{"compound": "chalcopyrite CuBSe2", "system": "-0.5% biaxial strain in the (100) plane", "method": "DFT-PBEsol", "electron band mass [m_0]": 0.42}
{"compound": "CBrN", "space_group": "Imm2", "method": "r2SCAN+D4", "electron band mass [m_0]": 0.76}